{"compound": "La₂TaSbO₈", "space_group": "Cm", "system": "+1% biaxial strain in the (010) plane", "method": "HSE06+D3(BJ)", "theoretical lowest direct bandgap [eV]": 5.138}